{"formula": "tetragonal Sc3ZrCu2", "sg": "P4/mmm, No. 123", "case": "(001) facet", "xc": "r2SCAN", "surface energy per unit area [J m⁻²]": 1.5}
{"formula": "triclinic Pd13Ge2", "sg": "P-1, No. 2", "case": "(11-2) facet", "xc": "r2SCAN+rVV10", "surface energy per unit area [J m⁻²]": 1.7}